| Formula | Space group | Functional | RPBE molecular adsorption energy of N2 [eV] |
|---|---|---|---|
| (10-14) ErNiSb surface | P6_3/mmc | RPBE | -0.42 |
| (10-10) CaGa2P2 surface | P6_3/mmc | RPBE | -0.09 |